## amorphous SiO2 with 4.1 OH per nm², Si atom (in C6H15O3Si; bonded to 3 O, and to O of the surface) of the adsorbed product of the step O-H* + Si(OEt)4 → O-Si(OEt)3* + EtOH, coverage 0.69 per nm²
PBEsol ΔSCF on r2SCAN+rVV10 geometries results
remark: not checked against measurements; one small patch, and a learned potential made the glass; the surface is metastable, as it has a lower form; the product may have lower forms
core-level Si 2p3/2 binding-energy shift (relative to Si bonded to 4 O in gaseous Si(OEt)4): 0.50 eV